Computed values

YScCu2O4 (space group No. 164) by GGA-PBEsol (remark: doubtful) => harmonic mean of the directional hole effective masses 6.902 mₑ
Y2SSe2 (space group No. 160) by r²SCAN+rVV10 => harmonic mean of the directional hole effective masses 0.997 mₑ